Simulation summary

Q: What does r2SCAN+rVV10 give for the (010) face of Zn₅Te₄S (Imm2, orthorhombic) (top layer Te, then Zn and ZnS, from the bulk band edges)?
A: The E_vac − E_VBM is 5.32 eV.

Q: What does r2SCAN+rVV10 give for TaV2S6 (P-1)?
A: The work function of the layer is 5.75 eV, the net magnetic moment of the monolayer is 2.9 μB per formula unit, the layer thickness z_max − z_min from atomic coordinates is 3.00 Å, the bulk interlayer spacing is 5.96 Å and the shortest interlayer contact is 3.57 Å.